NbCuCs2Se4 (Fddd), (100) face, 5.7-Å-thick slab by SevenNet-l3i5+D3(BJ) (machine-learned potential) -> E_surf 0.76 J/m^2